First-principles data

Q: What does GGA-PBEsol give for EuZrC4 (C2/m)?
A: The average distance from the Eu site to its 10 nearest neighbors is 2.662 Å.